{"compound": "Li7TaO6", "space_group": "R3", "system": "Fe substituting for Li (site 1 of 3), 1 in 28", "method": "r2SCAN+rVV10", "total spin moment m_s of the cell [μ_B]": 3, "maximum local spin moment [μ_B]": 3.088}
{"compound": "Mg₅VRh₆", "space_group": "Cmmm", "method": "PET-MAD-S 1.6 (machine-learned potential)", "cell volume per atom [Å3/atom]": 14}
{"compound": "ordered MoS₀.₅SeTe₀.₅", "system": "Te-site Sb in a sheet, x_Sb = 12.5%", "method": "hybrid DFT (HSE06)", "calculated largest E_g near the Fermi energy [eV]": 1.040, "calculated HOMO-LUMO gap [eV]": 0.650, "total spin moment m_s of the cell [μ_B]": 1, "maximum local spin moment [μ_B]": 0.308}
{"compound": "ScCuGe", "space_group": "P6̄2m", "system": "(101̄0) surface, d_slab = 11.1 Å", "method": "DFT (PBEsol)", "calculated VBM–CBM gap [eV]": 0.0}
{"compound": "Ti₃GaAl₂", "space_group": "C2/m", "system": "(100) surface, d_slab = 12.6 Å", "method": "DFT (PBEsol)", "workfunction [eV]": 4.0}
{"compound": "CaMg₂S₃", "space_group": "P3̄m1", "method": "PET-MAD-S 1.6 (machine-learned potential)", "heat of formation [eV per atom]": -1.9}
{"compound": "ordered Hg₀.₄Zn₀.₆Te", "space_group": "Cm", "system": "(010) surface, d_slab = 6.6 Å", "method": "hybrid DFT (HSE06)", "nearest-neighbor distance averaged over all atoms [Å]": 2.650, "height difference between the highest and lowest nuclei in the film [Å]": 4.993, "smallest interatomic separation [Å]": 2.596}
{"compound": "Ga6Sn", "space_group": "P4/nbm", "method": "SCAN+rVV10", "remark": "doubtful", "DOS within ~0.4 eV of E_F [states/eV per atom]": 0.364}
{"compound": "Nb2WMoSe8", "space_group": "P-6m2", "system": "neutral W-on-Nb antisite, 36-atom cell, from the pure elements", "method": "r2SCAN+D3(BJ)-ATM", "remark": "doubtful: it includes the strain energy of another functional's geometry", "E_form [eV]": 1.1}
{"compound": "Ta₂CN", "space_group": "P6̄m2", "system": "C-site S, substituted fraction x = 1/8", "method": "r2SCAN+D3(BJ)-ATM", "DOS within ~0.4 eV of E_F [states/eV per atom]": 0.426}
{"compound": "Ag₂MnAlS₄", "space_group": "I4̄", "system": "neutral vacancy on the Ag sublattice (site 1 of 2), pure-element reservoirs, 32-atom supercell", "method": "MS-PBEl", "remark": "doubtful: it includes the strain energy of another functional's geometry", "E_form [eV]": 0.9}
{"compound": "V12CuGe3", "space_group": "Pmmm", "system": "neutral Cu-on-V antisite (site 3 of 5), 32-atom cell", "method": "DFT-LDA", "DOS within ~0.4 eV of E_F [states/eV per atom]": 1.223}
{"compound": "LuMn₆Sn₆", "space_group": "P6/mmm", "system": "Sn-site Sb (site 2 of 3), substituted fraction x = 1/18", "method": "r2SCAN+rVV10", "remark": "doubtful: it includes the strain energy of another functional's geometry", "substitutional energy [eV]": 0.0}
{"compound": "Ra₂AuO₃", "system": "thin film exposing the (001) face, ca. 13 Å thick, in the ordered crystal's own setting, outermost Ra sites occupied by Sr", "method": "DFT (PBEsol)", "workfunction [eV]": 2.3}
{"compound": "Nb₄AlC₂As", "space_group": "P6̄m2", "system": "neutral Al-on-As antisite defect, 32-atom host supercell", "method": "SCAN", "DOS within ~0.4 eV of E_F [states/eV per atom]": 0.347}
{"compound": "RuPt₃", "system": "thin film exposing the (110) face, film thickness ~10 Å, {100}-oriented with respect to the parent cubic axes, Au in place of the outermost Pt", "method": "hybrid DFT (HSE06)", "net magnetization [μB/atom]": 0.5}
{"compound": "orthorhombic perovskite yttrium scandate", "system": "(001) surface, d_slab = 8.1 Å", "method": "DFT (r2SCAN)", "calculated direct band gap [eV]": 4.198}
{"compound": "VPdTe4", "space_group": "Cm", "method": "HSE06+D3(BJ)", "remark": "doubtful: it includes the strain energy of another functional's geometry", "heat of formation [eV per atom]": -0.4}
{"compound": "Y₃Rh₂PdIn₃", "space_group": "P6̄2m", "system": "(101̄0) surface, d_slab = 12.9 Å", "method": "rev-vdW-DF2", "DOS within ~0.2 eV of E_F [states/eV per atom]": 0.731}
{"compound": "Nb₅CrMn₄", "space_group": "P4/mmm", "system": "(110) surface, d_slab = 8.6 Å", "method": "hybrid DFT (HSE06)", "remark": "doubtful: it includes the strain energy of another functional's geometry", "surface energy σ [J/m^2]": 1.3}
{"compound": "CaLaNi₄Ge₂", "space_group": "P6̄m2", "system": "(112̄0) surface, d_slab = 10.2 Å", "method": "hybrid DFT (HSE06)", "calculated VBM–CBM gap [eV]": 0.0}
{"compound": "VMn2Al5", "space_group": "I4/mmm", "system": "neutral V vacancy, 32-atom cell", "method": "PBEsol+DMFT", "highest long-lived on-site d-electron moment in the paramagnetic (PM) phase [μ_B]": 2.548, "largest equal-time local magnetic moment of any d shell [μ_B]": 2.950}
{"compound": "Tl2LiAgBr2Cl2", "space_group": "Pmm2", "method": "MACE-MPA-0 (machine-learned potential)", "cell volume per atom [Å3/atom]": 30}
{"compound": "VMoNi₁₂Ga₂", "space_group": "I4/mmm", "method": "DFT (PBEsol)", "cell volume per atom [Å3/atom]": 11}
{"compound": "Cu2ZnGeS2Se2", "space_group": "Fmm2", "system": "neutral Cu-on-S antisite, 40-atom cell, from the pure elements", "method": "MACE-MPA-0 (machine-learned potential)", "E_form [eV]": 2.6}
{"compound": "SrLaY2Co", "space_group": "P2/m", "system": "Zr substituting for La, 1 in 6", "method": "hybrid DFT (HSE06)", "DOS within ~0.4 eV of E_F [states/eV per atom]": 0.881}
{"compound": "ScRh₂Si₂", "space_group": "I4/mmm", "method": "BLYP", "DOS within ~0.2 eV of E_F [states/eV per atom]": 0.449}
{"compound": "CoPt₃Ni₂Al₅Cd", "space_group": "P1", "system": "large pair separation", "method": "DFT (PBEsol)", "remark": "not the ground state", "DOS within ~0.4 eV of E_F [states/eV per atom]": 0.453, "spin polarization around the Fermi energy [%]": -8.49, "total spin moment m_s of the cell [μ_B]": 1.727, "maximum local spin moment [μ_B]": 0.888}
{"compound": "ordered Hf₀.₂₅Zr₀.₇₅Se₂", "space_group": "R3̄m", "method": "rev-vdW-DF2", "cell volume per atom [Å3/atom]": 26}
{"compound": "CsKZnSn", "space_group": "Ama2", "system": "neutral vacancy on the Zn sublattice, 32-atom host supercell", "method": "r2SCAN50", "calculated largest E_g near the Fermi energy [eV]": 2.329, "calculated HOMO-LUMO gap [eV]": 2.329}
{"compound": "CaRu₂Ga₃", "space_group": "Cmcm", "system": "(110) surface, d_slab = 18.1 Å", "method": "hybrid DFT (HSE06)", "workfunction [eV]": 3.8}
{"compound": "CaMgPd₂Si₂", "space_group": "P3̄m1", "system": "Pd-site Zn, substituted fraction x = 1/18", "method": "DFT (r2SCAN)", "substitutional energy [eV]": 1.2}